First-principles data

Compound	Space group	System	Functional	Remark	Result
the reaction SiBr(CH3)3* → Si(CH3)3* + Br* on Mo(110)	-	-	harmonic transition-state theory on rev-vdW-DF2	this method missed its lab check on barriers	log10(k1/s⁻¹), forward step, T = 200 °C 9.6; log10(k1/s⁻¹), forward step, T = 300 °C 10.1; log10(k1/s⁻¹), forward step, T = 400 °C 10.4; lg(k_rev/s⁻¹) at 300 °C, site-normalised, unit coverages -4.1; log10 of the reactive sticking probability at 300 °C 0.0
HCO on the (0001) surface of ruthenium precovered with 9.8 CO species per nm²	-	1.02 nm² cell	optB88-vdW//rev-vdW-DF2	the same calculation in rev-vdW-DF2 missed its lab check on clean surfaces; an adsorbed state may be short-lived	change in adsorption energy relative to the clean surface (positive = weaker binding) 0.16 eV
Bi segregated to a substitutional site at the Σ5 (210)[001] STGB in fcc Cu	-	one Bi atom per 0.14 nm² of boundary, pulled along its normal at 0 K with the lateral lattice held, 30-site bicrystal 3.6 Å across at its narrowest with boundaries 12 Å apart, strain counted from the clean bicrystal's length	r²SCAN	not fully relaxed	largest void radius r_void to the nearest atomic center at ε = 21% 2.7 Å; largest lateral slip between neighbouring atoms (at 21% strain) 0.6 Å
fluorosilicate glass (SiOF) with 7% F (modelled as Si36F8O68)	-	one H2 molecule, at one cell's bottleneck, in a ring of 11 Si and 11 O atoms, centred 2.19 Å from the nearest atom of the undisturbed glass, closest contact H to O 2.29 Å, at the transition state	r2SCAN+rVV10	the glass is a bond-switching model	net molecular charge (Bader) 0.01 e; bond distance within the molecule 0.741 Å; displacement of the most displaced atom of the amorphous host 0.37 Å; strain energy E_strain of the host glass 0.10 eV
InAl7N8	Cm	interstitial Si, an ordered alloy	HSE	the guest may have taken a host atom's site	minimum Si–N interatomic distance in charge state +4 1.74 Å
Ruddlesden-Popper Ca2ZrO4	-	(001) film at -2% biaxial strain, space group Pbca	r2SCAN+rVV10	not checked against measurements	strain energy relative to the unstrained cell 66.7 meV per formula unit; ½(σ11 + σ22) in the film plane (positive when tensile) -4.5 GPa
InGaZnO₄	P2/m, no. 10	interstitial oxygen, with its cations ordered, net spin 0 μB at charge +2 and 1 μB at charge +1	HSE	one vibration describes it poorly; such values missed their lab check	effective vibrational energy ħΩ of the charge +2 state along the +2/+1 configuration coordinate 42 meV; effective vibrational energy ħΩ of the charge +1 state along the +2/+1 configuration coordinate 29 meV
wurtzite GaN	P63mc	As on Ga's site, charge +1, spin 1/2, about C3v symmetry, nucleus: N with 4 Ga at 1.93 to 1.95 Å, 3.05 Å from the atom with the most spin, mean of 3 alike	DD-PBE0 on HSE06 geometries	this charge is never the stable one	¹⁴N isotropic hyperfine coupling constant 5.24 MHz; axial part b of the ¹⁴N hyperfine interaction (A∥ = a_iso + 2b) 0.61 MHz; e²Qq/h (¹⁴N) -0.16 MHz; net spin within the atom's Voronoi cell 0.012 electrons